Calculated properties

CrGa4 in Im-3m by r²SCAN -> interband part of Im ε(ω) at a photon energy of 3 eV 25, interband part of Im ε(ω) at a photon energy of 5 eV 11
L12 Fe3Pt in Pm-3m by r²SCAN -> interband part of Im ε(ω) at a photon energy of 3 eV 17, interband part of Im ε(ω) at a photon energy of 5 eV 6.2
rhombohedral YIr$_3$Si$_7$ in No. 167 by r²SCAN -> interband part of Im ε(ω) at a photon energy of 0.5 eV 0.01, interband part of Im ε(ω) at a photon energy of 0.75 eV 1.2, interband part of Im ε(ω) at a photon energy of 1 eV 6.0, interband part of Im ε(ω) at a photon energy of 1.25 eV 7.6, interband part of Im ε(ω) at a photon energy of 1.5 eV 12, interband part of Im ε(ω) at a photon energy of 2 eV 16
tetragonal LaAg$_2$GaGe in No. 129 by r²SCAN -> interband part of Im ε(ω) at a photon energy of 0.5 eV 71, interband part of Im ε(ω) at a photon energy of 0.75 eV 42, interband part of Im ε(ω) at a photon energy of 1 eV 22, interband part of Im ε(ω) at a photon energy of 1.25 eV 19, interband part of Im ε(ω) at a photon energy of 1.5 eV 16, interband part of Im ε(ω) at a photon energy of 2 eV 14
orthorhombic Pt$_5$Zn$_2$Ga in No. 55 by r²SCAN -> interband part of Im ε(ω) at a photon energy of 3 eV 11, interband part of Im ε(ω) at a photon energy of 5 eV 7.0
monoclinic Sr$_2$NiGa$_2$ in No. 12 by r²SCAN -> interband part of Im ε(ω) at a photon energy of 0.5 eV 69, interband part of Im ε(ω) at a photon energy of 0.75 eV 40, interband part of Im ε(ω) at a photon energy of 1 eV 27, interband part of Im ε(ω) at a photon energy of 1.25 eV 20, interband part of Im ε(ω) at a photon energy of 1.5 eV 17, interband part of Im ε(ω) at a photon energy of 2 eV 13
Sc6Rh5 in Immm by r²SCAN -> interband part of Im ε(ω) at a photon energy of 3 eV 9.4, interband part of Im ε(ω) at a photon energy of 5 eV 12
tetragonal Ca$_2$Pt$_7$InP$_3$ in No. 119 by r²SCAN -> interband part of Im ε(ω) at a photon energy of 0.5 eV 36, interband part of Im ε(ω) at a photon energy of 0.75 eV 31, interband part of Im ε(ω) at a photon energy of 1 eV 34, interband part of Im ε(ω) at a photon energy of 1.25 eV 36, interband part of Im ε(ω) at a photon energy of 1.5 eV 35, interband part of Im ε(ω) at a photon energy of 2 eV 21
Ti3Ni4Ga in P4/mmm by r²SCAN -> interband part of Im ε(ω) at a photon energy of 3 eV 18, interband part of Im ε(ω) at a photon energy of 5 eV 8.4
tetragonal AgMnOSe in No. 129 by r²SCAN -> interband part of Im ε(ω) at a photon energy of 3 eV 6.1, interband part of Im ε(ω) at a photon energy of 5 eV 4.8
tetragonal Sc$_2$GaSi$_2$ in No. 127 by r²SCAN -> interband part of Im ε(ω) at a photon energy of 0.5 eV 42, interband part of Im ε(ω) at a photon energy of 0.75 eV 38, interband part of Im ε(ω) at a photon energy of 1 eV 31, interband part of Im ε(ω) at a photon energy of 1.25 eV 23, interband part of Im ε(ω) at a photon energy of 1.5 eV 24, interband part of Im ε(ω) at a photon energy of 2 eV 24
LaAg4In2 in I4/mmm by r²SCAN -> interband part of Im ε(ω) at a photon energy of 3 eV 12, interband part of Im ε(ω) at a photon energy of 5 eV 4.2